DFT results

When the reaction C2H5* → CH3CH* + H* on Ni-terminated δ-Ni2Si(100) (axes b < a < c) is calculated with optB88-vdW//rev-vdW-DF2 (remark: the same calculation in rev-vdW-DF2 missed its lab check), the activation energy from the adsorbed reactant is 0.69 eV. When scission of surface-bound NH2NH into surface-bound NH2 and NH on the N/Ti termination of TiN(100) is calculated with RPBE//rev-vdW-DF2, the activation energy from the adsorbed reactant is 0.84 eV.